Calculations on tetragonal Ca2MoInN in P4/mmm with HSE yield a density of states within about 0.2 eV of the Fermi energy of 0.354 states/eV per atom, a DOS spin polarization near EF of -32.63 %, a Hill-averaged shear modulus GH of 49.06 GPa, a Young's modulus E in the Hill approximation of 117.2 GPa, an elastic constant C11 of 111.4 GPa and an elastic constant C12 of -7.24 GPa.
Calculations on orthorhombic SrLaGa2 in Amm2 with MS2 yield a density of states within about 0.2 eV of the Fermi energy of 0.964 states/eV per atom and an avg. Fermi velocity vF of 2.375 10⁵ m/s.